RbCrVCl6 (P-31c) (+1.5% biaxial strain in the (0001) plane) was studied in TASK, where its net moment equals 0.67 μB per atom.

When unstrained Co2B (Al2Cu type, I4/mcm) is measured, the saturation moment per atom is 0.507 μB (bulk magnetic measurements). dicobalt boride (I4/mcm, tetragonal) (biaxial ε∥ = -1.2%, (001) plane) was studied in DFT-r2SCAN, where its net moment equals 0.87 μB per atom.

pentavanadium octasulfide (C2/m, monoclinic) (biaxial ε∥ = +1%, (100) plane) was studied in DFT-HSE06, where its net moment equals 0.69 μB per atom.

WTi2Se6 (tungsten titanium selenide) (P-31m, trigonal) was studied in PBEsol+SOC, where its net moment equals 0.17 μB per atom.

Within r2SCAN+D3(BJ), MnO4 (P2/m) (spins alternating (100) planes) is found to have a net moment of 0.00 μB per atom.

Within r2SCAN+D3(BJ), Ce2GeCl2 (P-3m1, trigonal) (at 6 GPa) is found to have a net moment of 0.37 μB per atom.

Within DFT-r2SCAN, CrPd3 intermetallic (I4/mmm, tetragonal) is found to have a net moment of 0.84 μB per atom.

Within r2SCAN+rVV10, L12 GaFe3 (uniaxially strained by -1.5% along [111]) is found to have a net moment of 1.80 μB per atom.

barium iron tantalate (P4/mmm, tetragonal) (biaxial ε∥ = -0.8%, (001) plane) was studied in DFT-PBEsol (remark: not the ground state), where its net moment equals 0.39 μB per atom.

Within DFT-PBEsol, Fe3As2O8 (P-1, triclinic) is found to have a net moment of 0.92 μB per atom.

Mn4Fe2InGa (Pmmm) was studied in DFT-r2SCAN, where its net moment equals 2.09 μB per atom.

Within r2SCAN+SOC, CaCrBr6 (R-3) is found to have a net moment of 0.26 μB per atom.

Within HISS, HfTiZr4In4 intermetallic (P4/m, tetragonal) is found to have a net moment of 0.45 μB per atom.

Within HSEsol, Ti4Zr2VNbAs4 (Amm2, orthorhombic) is found to have a net moment of 0.12 μB per atom.

Fe3CuPtNi7 intermetallic (Pmmm, orthorhombic) was studied in DFT-r2SCAN, where its net moment equals 1.25 μB per atom.

Cr2Se2ClI (Pmm2, orthorhombic) (biaxial ε∥ = +3%, (001) plane) was studied in rev-vdW-DF2, where its net moment equals 1.00 μB per atom.